Calculated properties

[SG4] NaCuBi2O2S2 (P-4m2): calculated min. direct gap = 0.867 eV